formula, theory, remark, bond dissociation energy at 0 K [eV]
reaction PtBr2(CO)(g) → PtBr2(g) + CO(g), r²SCAN-D4//ωB97X-D3(BJ), not checked against measurements, 1.81
gas-phase dissociation As(tBu) → As + tBu, B2GP-PLYP-D3(BJ)//ωB97X-D3(BJ), not checked against measurements, 2.05
the gas-phase dissociation SnFI3 → SnI3 + F, r²SCAN-D4//ωB97X-D3(BJ), not checked against measurements, 4.39
the gas-phase dissociation Mg(OH)2 → Mg(OH) + OH, PBE0-D3(BJ)//ωB97X-D3(BJ), not checked against measurements, 4.41